transition-state theory on rev-vdW-DF2//r2SCAN+rVV10 gives (cyclopentadienyl)tris(dimethylamido)hafnium adsorbed on a full inhibitor layer of butanoic acid (bound by nPrCOOH + OH* → C4H7O2* + H2O; 3.4 per nm²), less one molecule per cell, on amorphous SiO2 with 4.1 OH per nm² (1.45 nm² cell) (remark: not checked against measurements; one patch of a glass that a learned potential made; the slab has a lower form; with estimated vibrations) an Arrhenius activation energy of molecular desorption at 250 °C of 0.99 eV, a decadic logarithm of the molecular desorption rate constant in s⁻¹ at 150 °C of 7.3, a decadic logarithm of the molecular desorption rate constant in s⁻¹ at 250 °C of 9.6 and a decadic logarithm of the molecular desorption rate constant in s⁻¹ at 350 °C of 11.1. transition-state theory on rev-vdW-DF2//r2SCAN+rVV10 predicts that H2 adsorbed on a full inhibitor layer of HCOOH (bound by HCOOH + NH2* → CHO2* + NH3; 4.3 per nm²) on a-Si3N4 surface bearing 4.3 NH2 groups and 4.3 NH groups per nm² (1.16 nm² cell) (remark: r2SCAN+rVV10 missed its lab check on layers' densities and losses; one patch of a glass that a learned potential made; the slab has a lower form) has an Arrhenius activation energy of molecular desorption at 250 °C of 0.01 eV, a decadic logarithm of the molecular desorption rate constant in s⁻¹ at 250 °C of 13.0, a decadic logarithm of the molecular desorption rate constant in s⁻¹ at 350 °C of 13.0 and a decadic logarithm of the molecular desorption rate constant in s⁻¹ at 450 °C of 13.0. transition-state theory on r2SCAN+rVV10 gives HfCl4 adsorbed on a full inhibitor layer of tris(dimethylamino)(methyl)silane (bound by SiMe(NMe2)3 → SiC5H15N2* + C2H6N*; 1.3 per nm²), less one molecule per cell, on clean (110) facet of W (1.48 nm² cell) (remark: not checked against measurements; with estimated vibrations) an Arrhenius activation energy of molecular desorption at 250 °C of 3.19 eV, a log10 of the frequency factor for molecular desorption in s⁻¹ at 250 °C of 18.3, a decadic logarithm of the molecular desorption rate constant in s⁻¹ at 150 °C of -19.6, a decadic logarithm of the molecular desorption rate constant in s⁻¹ at 250 °C of -12.4 and a decadic logarithm of the molecular desorption rate constant in s⁻¹ at 350 °C of -7.5.